Simulation summary

## Y<sub>2</sub>Si<sub>2</sub>O<sub>7</sub> (110)–Rh (111) interface
r2SCAN+rVV10 results
spacing: 2.16 Å

## TeO<sub>2</sub> (101)–Au (001) interface
r2SCAN+rVV10 results
spacing: 2.36 Å

## YF<sub>3</sub> (111)–Y (0001) interface
r2SCAN+rVV10 results
spacing: 1.48 Å

## BaO (001)–W (110) interface
r2SCAN+rVV10 results
spacing: 2.38 Å

## ZnO (10−10)–Rh (001) interface
r2SCAN+rVV10 results
spacing: 1.98 Å

## MgO (001)–Pt (001) interface
r2SCAN+rVV10 results
spacing: 2.43 Å

## polar orthorhombic hafnia-type HfO<sub>2</sub> (100)–W (110) interface
r2SCAN+rVV10 results
spacing: 1.52 Å

## YAlO<sub>3</sub> (100)–Ni (111) interface
r2SCAN+rVV10 results
spacing: 1.74 Å

## baddeleyite-type HfO<sub>2</sub> (−111)–Pd (111) interface
r2SCAN+rVV10 results
spacing: 1.65 Å

## Hf(0001) on YF3(001) (β-YF3 structure)
r2SCAN+rVV10 results
spacing: 1.80 Å

## Sc<sub>2</sub>Si<sub>2</sub>O<sub>7</sub> (111)–Re (0001) interface
r2SCAN+rVV10 results
spacing: 1.91 Å

## Nb<sub>2</sub>O<sub>5</sub> (100)–Re (0001) interface
r2SCAN+rVV10 results
spacing: 1.46 Å

## YVO<sub>4</sub> (100)–Ir (001) interface
r2SCAN+rVV10 results
spacing: 1.91 Å

## LaInO<sub>3</sub> (001)–Fe (110) interface
r2SCAN+rVV10 results
spacing: 1.32 Å

## tetragonal zirconia-type HfO<sub>2</sub> (101)–V (110) interface
r2SCAN+rVV10 results
spacing: 1.30 Å

## Pt(001) on LaInO3(010) (orthorhombic perovskite structure)
r2SCAN+rVV10 results
spacing: 1.62 Å